Relaxed structures from a DFT study of a free-standing (010) film of 10 cation layers cut from θ (C2/m) Al2O3; indexed on a 11.8 × 2.9 × 5.6 Å cell, with 3 HF taken up on each face per 64 Å² cell

They can include metastable forms, forms that only their symmetry keeps from distorting, and reference structures, such as a clean host or a free molecule. Many lattices were held, and may come from another functional. Learned potentials proposed many of the starting structures, and made any amorphous part.

A film (40 Al, 6 F, 6 H and 60 O atoms), relaxed in r2SCAN+rVV10:
112
Lattice="5.6099 0 0 2.7547 11.4199 0 0 0 30" pbc="T T F"
F 5.615 5.738 7.042
F 2.76 5.837 6.996
F 6.046 1.924 7.068
H 3.601 3.956 7.633
H 4.794 7.354 7.682
H 5.256 11.338 8.159
Al 5.68 4.691 8.334
Al 2.688 6.774 8.359
O 6.838 11.265 8.427
O 1.553 0.008 8.483
O 4.104 3.848 8.457
O 4.268 7.646 8.453
O 6.935 7.885 8.49
Al 1.188 1.873 8.567
O 1.457 3.686 8.611
Al 7.031 9.606 8.835
Al 4.15 0.944 9.808
O 5.635 5.687 9.825
O 2.708 5.8 9.837
O 2.67 1.956 9.885
Al 2.802 3.912 9.858
Al 5.522 7.515 9.907
Al 4.176 10.44 9.948
O 5.692 1.751 9.971
O 5.645 9.427 10.015
O 2.671 9.587 10.072
O 4 3.91 11.301
Al 5.568 4.698 11.29
Al 2.777 6.73 11.327
O 4.337 7.527 11.348
O 4.129 0.036 11.36
Al 1.306 1.806 11.396
O 1.47 3.727 11.365
O 6.871 7.696 11.386
O 4.214 11.377 11.423
Al 7.041 9.617 11.508
Al 4.191 1.034 12.803
O 5.745 1.841 12.841
O 2.673 1.988 12.808
Al 2.841 3.911 12.775
O 5.631 5.651 12.773
O 2.712 5.77 12.799
Al 5.501 7.502 12.816
O 5.678 9.434 12.856
O 2.613 9.575 12.899
Al 4.162 10.39 12.867
O 4.021 3.876 14.227
Al 5.578 4.677 14.227
O 4.143 0.058 14.274
Al 1.317 1.806 14.284
O 1.49 3.732 14.26
Al 2.767 6.741 14.264
O 4.323 7.546 14.26
O 6.855 7.688 14.285
Al 7.028 9.616 14.334
O 4.207 11.368 14.316
Al 4.195 1.031 15.735
O 5.751 1.836 15.739
O 2.673 1.978 15.714
Al 2.846 3.907 15.666
O 5.634 5.658 15.684
O 2.716 5.769 15.726
Al 5.499 7.516 15.715
O 5.673 9.442 15.74
O 2.593 9.586 15.773
Al 4.151 10.386 15.773
O 1.497 3.725 17.144
O 4.041 3.866 17.1
Al 5.59 4.681 17.133
O 4.14 0.061 17.201
Al 1.319 1.792 17.183
Al 2.764 6.745 17.196
O 4.318 7.552 17.159
O 6.856 7.699 17.192
Al 7.024 9.621 17.225
O 4.204 11.361 17.227
Al 2.86 3.908 18.491
O 2.69 1.987 18.614
O 2.703 5.747 18.64
O 5.644 5.668 18.576
Al 5.49 7.517 18.604
O 5.654 9.438 18.635
Al 4.207 1.021 18.672
O 5.767 1.818 18.651
O 2.575 9.621 18.699
Al 4.142 10.409 18.71
O 4.1 3.879 19.927
O 1.465 3.719 19.984
O 4.267 7.462 20.029
Al 1.342 1.807 20.092
Al 5.606 4.732 20.051
O 6.855 7.667 20.115
Al 6.987 9.623 20.142
O 4.138 0.092 20.162
Al 2.725 6.656 20.192
O 4.209 11.399 20.174
Al 2.851 3.898 21.164
Al 5.374 7.584 21.433
O 5.641 9.398 21.389
O 5.699 1.939 21.545
O 2.755 2.177 21.508
O 5.736 5.718 21.516
O 2.679 9.56 21.544
Al 4.119 1.067 21.64
O 2.658 5.556 21.572
Al 4.255 10.404 21.666
H 6.685 5.628 21.841
H 0.614 1.647 22.317
H 7.785 9.668 22.367
F 4.628 7.634 22.935
F 1.437 0.032 22.957
F 4.193 0.132 23.004

A film (40 Al, 6 F, 6 H and 60 O atoms), relaxed in r2SCAN+rVV10:
112
Lattice="5.6099 0 0 2.7547 11.4199 0 0 0 30" pbc="T T F"
F 5.621 5.741 7.04
F 2.767 5.85 6.997
F 0.497 1.886 7.085
H 3.605 3.986 7.633
H 4.79 7.368 7.684
H 3.339 11.287 7.941
Al 5.69 4.699 8.336
Al 2.682 6.785 8.362
O 7.011 11.255 8.424
O 4.114 3.855 8.45
O 4.262 7.655 8.456
O 6.917 7.88 8.493
O 4.152 11.404 8.474
Al 1.245 1.899 8.596
O 1.48 3.707 8.604
Al 7.005 9.604 8.846
Al 4.185 0.941 9.778
O 5.637 5.687 9.828
O 2.713 5.809 9.839
O 2.681 1.928 9.853
Al 2.819 3.925 9.856
Al 5.518 7.513 9.91
Al 4.153 10.416 9.947
O 5.695 1.817 9.981
O 5.635 9.438 10.017
O 2.665 9.526 10.089
O 4.144 0.037 11.344
O 4.005 3.908 11.298
Al 5.576 4.691 11.289
Al 2.775 6.74 11.329
Al 1.301 1.808 11.398
O 1.485 3.728 11.359
O 4.339 7.527 11.353
O 6.861 7.692 11.392
O 4.21 11.377 11.407
Al 7.044 9.615 11.51
Al 4.193 1.032 12.791
O 5.746 1.843 12.842
O 2.674 1.985 12.799
Al 2.845 3.912 12.772
O 5.633 5.645 12.771
O 2.714 5.772 12.797
Al 5.502 7.499 12.816
O 5.679 9.438 12.854
O 2.615 9.577 12.901
Al 4.163 10.394 12.859
O 4.022 3.875 14.224
Al 5.58 4.674 14.226
O 4.144 0.061 14.266
Al 1.319 1.806 14.283
O 1.493 3.731 14.256
Al 2.768 6.741 14.262
O 4.325 7.545 14.259
O 6.856 7.688 14.284
Al 7.028 9.618 14.332
O 4.208 11.369 14.31
Al 4.196 1.031 15.73
O 5.753 1.837 15.736
O 2.674 1.978 15.711
Al 2.847 3.907 15.664
O 5.636 5.657 15.682
O 2.717 5.768 15.724
Al 5.501 7.516 15.713
O 5.674 9.443 15.737
O 2.594 9.588 15.77
Al 4.152 10.387 15.768
O 1.498 3.725 17.141
O 4.042 3.866 17.097
Al 5.592 4.681 17.13
O 4.141 0.062 17.196
Al 1.321 1.792 17.18
Al 2.765 6.745 17.194
O 4.319 7.552 17.156
O 6.858 7.699 17.189
Al 7.025 9.623 17.222
O 4.205 11.361 17.223
Al 2.862 3.908 18.489
O 5.768 1.818 18.648
O 2.692 1.988 18.611
O 2.705 5.747 18.638
O 5.645 5.669 18.573
Al 5.491 7.517 18.601
O 5.655 9.438 18.632
Al 4.208 1.022 18.668
O 2.575 9.622 18.696
Al 4.143 10.409 18.706
O 4.102 3.879 19.924
O 1.467 3.719 19.981
Al 5.608 4.732 20.048
O 4.269 7.462 20.027
Al 1.344 1.807 20.089
O 6.857 7.668 20.113
Al 6.988 9.624 20.14
O 4.139 0.093 20.16
Al 2.726 6.656 20.19
O 4.211 11.399 20.17
Al 2.853 3.899 21.161
Al 5.376 7.585 21.43
O 5.643 9.398 21.386
O 5.701 1.939 21.541
O 2.758 2.178 21.506
O 5.738 5.719 21.513
O 2.68 9.562 21.542
Al 4.121 1.068 21.638
O 2.66 5.557 21.57
Al 4.257 10.405 21.662
H 6.686 5.629 21.838
H 0.617 1.648 22.314
H 7.787 9.671 22.365
F 4.632 7.633 22.933
F 1.444 0.035 22.953
F 4.2 0.135 23.003

A film (40 Al, 6 F, 6 H and 60 O atoms), relaxed in r2SCAN+rVV10:
112
Lattice="5.6099 0 0 2.7547 11.4199 0 0 0 30" pbc="T T F"
F 5.582 5.567 7.001
F 2.728 5.676 7.041
F 7.85 9.531 7.091
H 4.744 7.426 7.636
H 3.557 4.053 7.687
H 5.014 0.129 7.95
Al 2.657 6.719 8.337
O 1.336 0.162 8.427
Al 5.665 4.632 8.366
O 4.196 0.014 8.477
O 1.431 3.537 8.495
O 4.084 3.763 8.459
O 4.234 7.562 8.452
O 6.868 7.71 8.607
Al 7.1 9.519 8.6
Al 1.341 1.814 8.849
O 5.634 5.609 9.842
O 2.71 5.731 9.83
Al 4.161 10.477 9.781
Al 4.193 1.002 9.95
Al 2.829 3.905 9.913
Al 5.528 7.492 9.859
O 5.666 9.49 9.856
O 2.711 1.98 10.02
O 2.651 9.601 9.984
O 5.681 1.892 10.091
Al 5.572 4.679 11.332
Al 2.771 6.727 11.29
O 4.341 7.511 11.301
O 4.203 11.381 11.346
O 4.137 0.041 11.41
O 1.486 3.726 11.394
O 4.008 3.891 11.355
O 6.861 7.69 11.362
Al 7.046 9.61 11.402
Al 1.303 1.804 11.512
Al 2.844 3.92 12.818
O 5.633 5.647 12.8
O 2.714 5.774 12.773
Al 5.502 7.507 12.775
O 5.673 9.433 12.801
O 2.602 9.575 12.845
Al 4.155 10.386 12.793
Al 4.184 1.025 12.862
O 5.732 1.842 12.903
O 2.668 1.98 12.856
Al 2.767 6.745 14.228
O 4.325 7.545 14.227
O 4.139 0.05 14.312
Al 1.319 1.8 14.333
O 1.491 3.73 14.286
O 4.022 3.874 14.262
Al 5.579 4.678 14.265
O 6.854 7.688 14.259
Al 7.029 9.613 14.285
O 4.203 11.358 14.268
O 2.674 1.976 15.739
Al 2.846 3.903 15.716
O 5.63 5.651 15.726
O 2.711 5.762 15.684
Al 5.5 7.513 15.666
O 5.673 9.441 15.713
O 2.595 9.582 15.739
Al 4.152 10.387 15.732
Al 4.196 1.031 15.769
O 5.754 1.831 15.772
Al 2.756 6.739 17.132
O 4.305 7.554 17.1
O 6.85 7.695 17.144
O 4.143 0.058 17.225
Al 1.324 1.797 17.223
O 1.49 3.721 17.191
O 4.028 3.868 17.158
Al 5.583 4.675 17.196
Al 7.027 9.627 17.182
O 4.207 11.357 17.198
Al 5.487 7.512 18.491
O 2.693 1.982 18.633
Al 2.857 3.903 18.603
O 5.644 5.673 18.639
O 2.703 5.751 18.576
O 5.657 9.432 18.613
Al 4.205 1.011 18.708
O 5.773 1.798 18.697
O 2.58 9.602 18.65
Al 4.141 10.398 18.67
O 4.247 7.541 19.927
O 4.08 3.957 20.027
O 6.882 7.701 19.984
Al 1.36 1.796 20.141
O 1.492 3.753 20.113
Al 2.741 6.688 20.05
Al 7.006 9.614 20.092
O 4.138 0.022 20.173
Al 5.622 4.764 20.191
O 4.209 11.328 20.16
Al 5.496 7.522 21.164
O 2.706 2.023 21.387
Al 2.974 3.835 21.431
O 5.669 1.86 21.542
O 2.61 5.701 21.515
O 5.591 9.244 21.508
O 2.648 9.483 21.547
O 5.689 5.864 21.572
Al 4.228 10.355 21.639
Al 4.092 1.017 21.664
H 1.662 5.791 21.84
H 7.732 9.779 22.317
H 0.563 1.749 22.365
F 3.726 3.785 22.93
F 4.157 11.296 22.999
F 6.912 11.39 22.956

A film (40 Al, 6 F, 6 H and 60 O atoms), relaxed in r2SCAN+rVV10:
112
Lattice="5.6099 0 0 2.7547 11.4199 0 0 0 30.1" pbc="T T F"
F 5.63 5.741 7.026
F 2.775 5.838 6.979
F 6.049 1.922 7.059
H 3.614 3.957 7.615
H 4.808 7.356 7.664
H 5.267 11.338 8.146
Al 5.693 4.693 8.317
Al 2.702 6.777 8.341
O 4.117 3.85 8.439
O 4.282 7.648 8.436
O 6.849 11.266 8.41
O 1.564 0.008 8.471
O 6.949 7.887 8.473
Al 1.2 1.873 8.554
O 1.469 3.686 8.593
Al 7.044 9.609 8.819
Al 4.162 0.946 9.789
Al 2.815 3.913 9.839
O 5.648 5.689 9.807
O 2.72 5.802 9.819
O 2.682 1.957 9.869
Al 5.534 7.517 9.889
Al 4.189 10.442 9.938
O 5.704 1.752 9.958
O 5.657 9.429 9.999
O 2.682 9.59 10.057
O 4.14 0.038 11.34
O 1.481 3.728 11.347
O 4.012 3.911 11.282
Al 5.58 4.699 11.271
Al 2.789 6.733 11.308
O 4.349 7.529 11.329
Al 1.318 1.806 11.381
O 6.883 7.699 11.368
O 4.226 11.377 11.415
Al 7.052 9.619 11.492
Al 4.201 1.036 12.782
O 5.756 1.841 12.827
O 2.683 1.989 12.791
Al 2.851 3.912 12.755
O 5.641 5.653 12.752
O 2.722 5.771 12.779
Al 5.511 7.504 12.797
O 5.688 9.436 12.839
O 2.622 9.578 12.883
Al 4.172 10.393 12.863
O 1.499 3.732 14.242
O 4.031 3.875 14.206
Al 5.587 4.678 14.206
Al 2.775 6.743 14.243
O 4.332 7.548 14.239
O 4.152 0.062 14.252
Al 1.326 1.804 14.271
O 6.864 7.691 14.268
Al 7.037 9.621 14.317
O 4.216 11.367 14.315
Al 2.852 3.906 15.642
Al 4.202 1.035 15.712
O 5.761 1.833 15.727
O 2.68 1.979 15.697
O 5.642 5.659 15.661
O 2.722 5.768 15.703
Al 5.506 7.52 15.693
O 5.68 9.447 15.725
O 2.601 9.594 15.754
Al 4.159 10.394 15.784
O 1.5 3.721 17.124
O 4.048 3.862 17.076
Al 5.596 4.679 17.107
O 4.322 7.553 17.131
O 4.141 0.066 17.174
Al 1.325 1.788 17.174
Al 2.768 6.748 17.17
O 6.861 7.702 17.169
Al 7.031 9.628 17.201
O 4.212 11.362 17.249
Al 2.861 3.906 18.459
O 5.646 5.671 18.545
Al 4.203 1.017 18.645
O 5.76 1.82 18.642
O 2.692 1.996 18.607
O 2.701 5.74 18.607
Al 5.495 7.521 18.572
O 5.658 9.441 18.624
O 2.587 9.628 18.656
Al 4.15 10.424 18.761
O 4.081 3.895 19.91
O 1.426 3.735 19.969
Al 5.58 4.761 20.031
O 4.282 7.426 19.991
O 4.179 0.067 20.128
Al 1.299 1.835 20.093
O 6.875 7.661 20.081
Al 7.016 9.594 20.106
O 1.492 0.025 20.233
Al 2.731 6.65 20.154
Al 2.822 3.919 21.13
O 5.661 9.359 21.347
F 2.86 9.508 21.283
Al 5.361 7.585 21.406
O 2.68 2.208 21.481
O 5.733 5.731 21.51
Al 4.005 1.037 21.59
O 5.567 1.958 21.563
O 2.648 5.572 21.554
H 6.692 5.647 21.812
Al 4.399 10.52 21.794
H 0.481 1.713 22.344
O 3.208 0.003 22.767
F 4.582 7.667 22.898
F 3.366 11.251 22.945
H 6.502 10.705 23.121

A film (40 Al, 6 F, 6 H and 60 O atoms), relaxed in r2SCAN+rVV10:
112
Lattice="5.6099 0 0 2.7547 11.4199 0 0 0 30.6" pbc="T T F"
H 2.084 5.595 6.996
F 5.738 5.476 7.495
O 2.84 5.688 7.584
F 2.441 9.448 7.741
H 3.528 4.282 8.269
H 3.065 0.063 8.748
Al 5.649 4.642 8.925
Al 2.65 6.746 8.917
O 1.506 0.153 9.016
O 4.05 3.832 9.001
O 1.395 3.532 9.092
O 6.779 11.391 9.052
F 4.168 7.59 9.206
O 6.862 7.738 9.197
Al 7.151 9.539 9.159
Al 1.317 1.813 9.419
O 5.619 5.642 10.393
O 2.704 5.749 10.417
Al 4.181 10.478 10.399
Al 4.166 0.965 10.52
Al 2.827 3.915 10.462
Al 5.563 7.516 10.476
O 5.653 9.455 10.47
O 2.709 1.993 10.588
O 2.639 9.673 10.571
O 5.671 1.82 10.65
O 4.007 3.906 11.915
Al 5.567 4.702 11.886
Al 2.789 6.729 11.888
O 4.356 7.514 11.913
O 4.125 0.04 12.004
O 1.47 3.729 11.958
O 6.883 7.698 11.956
Al 7.042 9.616 11.998
O 4.215 11.385 11.95
Al 1.304 1.807 12.086
Al 4.185 1.029 13.445
O 2.67 1.989 13.43
Al 2.845 3.928 13.378
O 5.642 5.657 13.362
O 2.719 5.779 13.375
Al 5.511 7.514 13.386
O 5.679 9.433 13.402
O 2.606 9.579 13.436
Al 4.16 10.384 13.394
O 5.735 1.843 13.479
O 4.028 3.882 14.82
Al 5.586 4.686 14.817
Al 2.776 6.75 14.841
O 4.334 7.55 14.838
O 4.144 0.047 14.892
Al 1.325 1.798 14.906
O 1.496 3.736 14.857
O 6.863 7.691 14.859
Al 7.038 9.609 14.886
O 4.209 11.356 14.867
Al 4.202 1.023 16.348
O 5.759 1.829 16.344
O 2.682 1.974 16.31
Al 2.853 3.914 16.258
O 5.644 5.663 16.274
O 2.725 5.774 16.306
Al 5.507 7.521 16.294
O 5.683 9.438 16.316
O 2.601 9.58 16.341
Al 4.16 10.38 16.332
O 1.507 3.723 17.734
O 4.051 3.866 17.687
Al 5.601 4.682 17.72
O 4.33 7.551 17.743
O 4.15 0.052 17.804
Al 1.332 1.785 17.782
Al 2.775 6.745 17.78
O 6.867 7.697 17.774
Al 7.037 9.614 17.799
O 4.215 11.352 17.796
Al 2.872 3.906 19.08
O 5.78 1.811 19.244
O 2.704 1.983 19.203
O 2.716 5.745 19.223
O 5.657 5.666 19.164
Al 5.502 7.515 19.186
O 5.667 9.433 19.219
Al 4.22 1.015 19.272
O 2.587 9.615 19.279
Al 4.155 10.402 19.283
O 4.114 3.875 20.513
O 1.479 3.714 20.573
Al 5.62 4.729 20.639
O 4.281 7.458 20.613
Al 1.356 1.8 20.684
O 6.869 7.662 20.699
Al 7.001 9.617 20.724
O 4.152 0.086 20.76
Al 2.739 6.652 20.776
O 4.224 11.391 20.751
Al 2.866 3.894 21.752
Al 5.387 7.579 22.016
O 5.659 9.391 21.975
O 5.715 1.932 22.137
O 2.772 2.172 22.099
O 5.752 5.715 22.104
O 2.695 9.554 22.126
Al 4.134 1.06 22.238
O 2.672 5.552 22.157
Al 4.271 10.397 22.243
H 6.702 5.626 22.426
H 0.632 1.638 22.908
H 7.803 9.656 22.951
F 1.462 0.029 23.533
F 4.631 7.63 23.513
F 4.216 0.13 23.604
